Calculated properties

formula; space group; method; calculated band gap [eV]
C1 Ge1; P3m1; PBEsol; 1.85